Computed values

Q: What does PBEsol ΔSCF on r²SCAN geometries give for the (Li$_\text{i}$–C$_\text{O}$) defect complex in monoclinic Ga$_{2}$O$_{3}$ (charge -1, on the O site with 4 Ga at 1.87 to 2.07 Å, atom: Li with 3 O at 1.80 to 1.89 Å, 1 C at 2.21 Å and 2 Ga at 2.25 to 2.30 Å, part of the defect) (remark: such values missed their lab check, which had only other elements)?
A: The Li 1s core-level shift with respect to Li_Ga in the -2 charge state is 0.73 eV.